First-principles data

PbCs2F6(10-10) slab [P-3m1, #164] by DFT (r2SCAN) -> surface energy 0.19 J/m2
MoCu2O4 [C2/c, #15] by DFT (r2SCAN) -> calculated band gap 0.62 eV